DFT results

formula & case & theory & remark & equilibrium defect charge at E_F − E_V = 0, referenced to the 4H-SiC valence band [e] & equilibrium charge state at E_F = E_C in 4H-SiC [e] \\
\hline
interstitial H near the interface of nitrided SiO2 on the polar faces of 4H-SiC & 3.5 Å into the amorphous SiO2 from interface 1, the Si face, (0001), of 4H-SiC against nitrided SiO2, bonded to 1 C at charge +1, bonded to 1 Si at charge -1 & HISS & one site in one model; shallow levels aren't counted; its depth differs with its charge & 1 & -1 \\